alpha-BeO, Li_Be-Li_Be, ground-state configuration in each charge state by HSE06 (remark: not checked against measurements) => relaxation volume (charge 0) 11.5 Å³, slope of the formation energy with tensile biaxial strain in the (001) plane (charge 0) -213 meV/%, slope of the formation energy with tensile strain under uniaxial stress along [100] (charge 0, minimum over orientations) -155 meV/%, slope of the formation energy with tensile strain under uniaxial stress along [100] (charge 0, maximum over orientations) 35 meV/%
hydroxyl-covered α-Al₂O₃(1-102) bearing 4.1 bridging and 4.1 terminal OH per nm², C atom (in C2H6Al; bonded to 3 H and Al) of reacted AlMe3 (split into C2H6Al (on Al and O) and CH3 (on Al)), at a coverage of 0.82/nm² by r²SCAN ΔSCF on r²SCAN+rVV10 geometries (remark: not checked against measurements; other products may be lower) => core-level C 1s binding-energy shift (relative to C bonded to 3 H and Al in gaseous AlMe3) -1.00 eV, initial-state part of the C 1s shift (relative to C bonded to 3 H and Al in gaseous AlMe3) -0.11 eV, final-state (screening) part of the C 1s shift (relative to C bonded to 3 H and Al in gaseous AlMe3) -0.89 eV